crystal	case	method	remark	desorption energy [eV]
otherwise clean InAs(001)-β2(2×4) surface	reaction C2H5* → C2H5(g) (desorption of a radical) at a surface In atom at the trench's edge, nothing adsorbed on one neighboring As, simulation cell of 2.96 nm²	r2SCAN+rVV10	not checked against measurements	1.09
otherwise H-saturated diamond(001)-2×1 slab	reaction Cl* → Cl(g) (desorption of a radical) at a surface C atom, neighbouring C site occupied by H, cell area 1.01 nm²	ωB97M-V//r2SCAN+rVV10	not checked against measurements	4.17
InN(0001) with H background coverage around the reaction site	reaction C2H5* → C2H5(g) (desorption of a radical) at a surface In atom, H on 3 of every 4 surface atoms, including a neighbouring In, 1.30 nm² slab cell	RPBE//r2SCAN+rVV10	not checked against measurements	1.47